formula & system & method & on-site spring constant k_min of arsenic in the most compliant direction [eV/Å²] & intermediate principal value of the onsite force-constant tensor Φ_ii of the arsenic atom [eV/Å²] & on-site force constant of As along the stiffest direction [eV/Å²] \\
\hline
wurtzite AlN & arsenic substituting for nitrogen, q = +1, 1 unpaired spin & r2SCAN & 13.5 & 20.0 & 20.0 \\